Calculated properties

CdMg₂Cl₆ in P3̄1m by vdW-DF-C09 => ΔH_mix relative to MgCl₂ (P3̄m1) and CdCl₂ (P3̄m1) 5.194 meV/atom